Within r2SCAN, an O atom (bonded to 2 In and 1 Zn; 3.69 Å from the defect) at interstitial H (charge +1; as a hydroxyl; nearest metals Ga at 2.3 Å, Ga at 2.4 Å, In at 2.6 Å, Ga at 3.0 Å and Ga at 3.0 Å) in non-crystalline InGaZnO4 formed by cooling at 3 kelvin per picosecond (remark: such values missed their lab check; a learned potential made the glass) is found to have a quadrupole coupling C_Q of ¹⁷O of 5.98 MHz and a field-gradient asymmetry η of 0.21.